First-principles data

When La2Pd4P3 (#119) is calculated with hybrid DFT (HSE06), the lowest zone-center optical phonon frequency (negative if imaginary) is 68.41 cm-1.

We ran SevenNet-0 (machine-learned potential) on Mg4Bi2O (#139) and found that its lowest zone-center optical phonon frequency (negative if imaginary) is -119.3 cm-1.

We ran r2SCAN+D3(BJ) on TeF6 (#229) (at a pressure of 6 GPa) and found that its lowest zone-center optical phonon frequency (negative if imaginary) is -118.8 cm-1.

When Al5As2Sb3 (R-3m) is calculated with PET-OMAD-S (machine-learned potential), the lowest zone-center optical phonon frequency (negative if imaginary) is 49.85 cm-1.

We ran r2SCAN+D3(BJ) on HfSnSe4 (P-3m1) (+2% biaxial strain in the (0001) plane, other dimensions held) and found that its lowest zone-center optical phonon frequency (negative if imaginary) is 19.17 cm-1.

When TaAlW2Mo2 (#139) is calculated with EAM (force field), the lowest zone-center optical phonon frequency (negative if imaginary) is 79.04 cm-1.

When RaMgBiH (#156) is calculated with DFT (PBEsol), the lowest zone-center optical phonon frequency (negative if imaginary) is 67.40 cm-1.

When GeZrO3 (R3m) is calculated with DFT (PBEsol), the lowest zone-center optical phonon frequency (negative if imaginary) is 179.4 cm-1, the one-third of the trace of the high-frequency dielectric tensor is 5.142, the static refractive index n(0) averaged over directions is 2.268 and the double refraction (n_e − n_o) is -0.123.

We ran DFT (PBEsol) on CoNi2Hg (#123) and found that its lowest zone-center optical phonon frequency (negative if imaginary) is 88.90 cm-1.

We ran DFT (PBEsol) on Pt5AlGe (#123) and found that its lowest zone-center optical phonon frequency (negative if imaginary) is 71.27 cm-1.

When AgLa2O3H (Immm) is calculated with SevenNet-l3i5 (machine-learned potential), the lowest zone-center optical phonon frequency (negative if imaginary) is -492.1 cm-1.

When Ru4NiGe5 (#12) is calculated with SevenNet-l3i5 (machine-learned potential), the lowest zone-center optical phonon frequency (negative if imaginary) is 60.90 cm-1.

When MnPt6Ni (#123) is calculated with DFT (PBEsol), the lowest zone-center optical phonon frequency (negative if imaginary) is 81.79 cm-1.

When PdGeF6 (#166) is calculated with DFT (PBEsol) (remark: doubtful), the lowest zone-center optical phonon frequency (negative if imaginary) is -53.03 cm-1.

We ran hybrid DFT (HSE06) on Lu (#194) (+1.5% [11-20] uniaxial strain, lateral dimensions fixed) and found that its lowest zone-center optical phonon frequency (negative if imaginary) is 65.11 cm-1.

When Rh4CoSi2 (#166) is calculated with MACE-MPA-0 (machine-learned potential), the lowest zone-center optical phonon frequency (negative if imaginary) is 135.8 cm-1.

We ran GAM on UNi5 (#216) ((001) in-plane biaxial strain of +1%) and found that its lowest zone-center optical phonon frequency (negative if imaginary) is 105.6 cm-1.

When AgCu2Sn4 (#166) is calculated with DFT (PBEsol), the lowest zone-center optical phonon frequency (negative if imaginary) is 57.94 cm-1.

We ran DFT (PBEsol) on MgAg2ZrSe4 (#82) and found that its lowest zone-center optical phonon frequency (negative if imaginary) is 19.66 cm-1.

We ran GFN1-xTB (tight binding) on In4NPAs2 (#156) and found that its lowest zone-center optical phonon frequency (negative if imaginary) is 16.86 cm-1.

We ran DFT (PBEsol) on Tl4WO5 (#79) and found that its lowest zone-center optical phonon frequency (negative if imaginary) is 37.45 cm-1, its one-third of the trace of the high-frequency dielectric tensor is 8.400, its static refractive index n(0) averaged over directions is 2.898 and its double refraction (n_e − n_o) is -0.055.

We ran DFT (PBEsol) on TcPt3O6 (#65) and found that its lowest zone-center optical phonon frequency (negative if imaginary) is 132.7 cm-1.

We ran SevenNet-l3i5+D3(BJ) (machine-learned potential) on C2H3AuClN (#11) (at a pressure of 1.5 GPa) and found that its lowest zone-center optical phonon frequency (negative if imaginary) is 28.92 cm-1.

When Sc3PdNi2 (#123) is calculated with hybrid DFT (HSE06), the lowest zone-center optical phonon frequency (negative if imaginary) is 82.92 cm-1.